DFT results

DFT-r2SCAN predicts that Zn incorporated on the Ag sublattice (Zn_Ag) (site 2 of 4) in Ag4Al7 in P1, triclinic (1 in 12) has a DOS near EF (about ±0.4 eV) of 0.281 states/eV per atom.

DFT-HSE06 gives Al2Mo(001) surface in Cmcm, orthorhombic (7.3 Å film) a vacuum work function of 4.12 eV.

DFT-HSE06 predicts that a neutral vacancy on the Zn sublattice (V_Zn) (site 2 of 5) in CdSSe5Zn5 in Cm, monoclinic (36-atom cell) has a computed widest gap in the density of states around EF of 2.016 eV.

DFT-r2SCAN predicts that Ga2HfZr(001) surface in I-4m2, tetragonal (10.1 Å film) has a DOS near EF (about ±0.2 eV) of 0.418 states/eV per atom.

MS-PBEl predicts that Ag2AuSn4 in C2/m has a DOS near EF (about ±0.4 eV) of 0.396 states/eV per atom.

DFT-PBEsol predicts that Cr3Fe4Ta8V in P4/mmm, tetragonal (remark: doubtful) has a total magnetic moment per atom of 0.03 μB/atom.

r2SCAN+SOC gives a neutral Ta antisite on the Sn site (Ta_Sn) in CoSn2Ta6 in P31m, trigonal (27-atom cell, from the pure elements) (remark: doubtful: it includes the strain energy of another functional's geometry) a ΔEf of 1.25 eV.

DFT-r2SCAN gives AuBa2O4 in I4/mmm, tetragonal a volume per atom of 16.4 Å^3/atom.

optPBE-vdW predicts that AsBaF(001) surface in Cmcm, orthorhombic (10.8 Å film) (remark: doubtful: it includes the strain energy of another functional's geometry) has a specific surface energy of 0.52 J m-2.

PET-MAD-S 1.6 (machine-learned potential) gives Na substituting for Ca (site 2 of 2) in Ca2ScAgTe4 in P2/m (1 in 8) a substitution energy of 1.71 eV.

DFT-PBEsol predicts that the (100) surface of Ti4Fe in I4/m (7.1 Å film) has a DOS near EF (about ±0.2 eV) of 1.460 states/eV per atom.

r2SCAN+SOC gives Zr substituting for Sr (4-fold site) in Sr3Mg2 in P4/mbm (1 in 18) (remark: doubtful: it includes the strain energy of another functional's geometry) a substitution energy of 2.17 eV.

DFT-r2SCAN gives a neutral vacancy on the H sublattice (V_H) in H6IrMgNa in F-43m, cubic (36-atom cell) a mean radial shift ⟨Δr⟩ of the defect's first neighbours (negative if inward) of 0.013 Å and a largest displacement magnitude among host-lattice atoms of 0.054 Å.

DFT (LDA) predicts that Ta substituting for Hf in Ba4HfO6 in R-3c (1 in 4) (remark: doubtful) has a net magnetic moment of the simulation cell (spin only) of 0.489 Bohr magnetons and a largest single-site spin moment (m_max) of 0.045 Bohr magnetons.

DFT-r2SCAN predicts that Cd incorporated on the Al sublattice (Cd_Al) in Al2CV3 in P4132, cubic (1 in 8) has a unit cell dimension a of 6.670 Å, a mean dopant-site bond length (CN = 12) of 2.749 Å and a change in average atomic volume of 1.386 %.

PET-MAD-S 1.6 (machine-learned potential) gives Ti2Au2C in R-3m a ΔHf of -0.64 eV per atom.

DFT-r2SCAN predicts that a neutral Al antisite on the W site (Al_W) in AlFe4W in F-43m, cubic (24-atom cell, from the pure elements) has a ΔEf of -0.65 eV.

rev-vdW-DF2 gives a neutral vacancy on the Sn sublattice (V_Sn) (site 1 of 5) in Ge2Si7Sn7 in P2, monoclinic (32-atom cell) (remark: doubtful: a label or description may not fit the structure that was computed) a DOS near EF (about ±0.4 eV) of 0.189 states/eV per atom.

DFT-HSE06 gives Cs incorporated on the Ba sublattice (Cs_Ba) in barium yttrium oxide (BaY2O4) in Fd-3m, cubic (1 in 8) (remark: doubtful: the run may have ended in a false, metastable or unconverged electronic or spin state) a substitution energy of 6.14 eV.

SCAN0 gives S incorporated on the Se sublattice (S_Se) (next to 1 Ag) in AgCaLaSe3 in P21/m, monoclinic (1 in 12) a computed widest gap in the density of states around EF of 2.498 eV and a computed occupied-unoccupied gap of 2.498 eV.

rVV10 predicts that Sb incorporated on the Ge sublattice (Sb_Ge) in GePdSe4 in P-1, triclinic (1 in 6) has a DOS near EF (about ±0.4 eV) of 0.399 states/eV per atom.

HSE12s gives As2CoLaNi in Cmme, orthorhombic a DOS near EF (about ±0.4 eV) of 0.352 states/eV per atom.

DFT-HSE06 predicts that IrLaO7Y2 in Cmcm, orthorhombic (remark: doubtful) has a computed band-gap energy of 0.98 eV.

PET-MAD-S 1.6 (machine-learned potential) predicts that As2Nb5Si(100) surface in I4/mcm, tetragonal (10.0 Å film) has a specific surface energy of 1.88 J m-2.

DFT-PBEsol predicts that a slab model of the (10-10) surface of MgO3Zn2 (about 10 Å thick ({211} on the underlying cubic axes), with Cd for the outermost Zn) has a vacuum work function of 5.34 eV.

PET-MAD-S 1.6 (machine-learned potential) gives CuMg6Pd2 in P-3m1, trigonal a volume per atom of 17.4 Å^3/atom.

DFT-PBEsol gives a (110) film of PdCd (about 11 Å thick, with Hg for the outermost Cd) a vacuum work function of 4.45 eV.

HSE12s+SOC predicts that Nb6Ti2Zr(110) surface in C2/m, monoclinic (8.3 Å film) has a computed band-gap energy of 0.00 eV.

HSE06+D3(BJ) predicts that a neutral O interstitial defect (O_i) in GaInSTe in P-6m2, hexagonal (32-atom cell, from the pure elements) (remark: doubtful: it includes the strain energy of another functional's geometry) has a ΔEf of -0.83 eV.

r2SCAN+rVV10 gives a neutral Te antisite on the P site (Te_P) in CoPTe in Pmn21, orthorhombic (24-atom cell, from the pure elements) (remark: doubtful: it includes the strain energy of another functional's geometry) a ΔEf of 1.04 eV.

DFT-HSE06 predicts that Cu2Ni5 in C2/m, monoclinic (remark: doubtful) has a ΔHf of -0.04 eV per atom.

DFT-HSE06 gives Hf4Rh3Ru(100) surface in I4/mmm, tetragonal (9.0 Å film) a DOS near EF (about ±0.2 eV) of 0.429 states/eV per atom.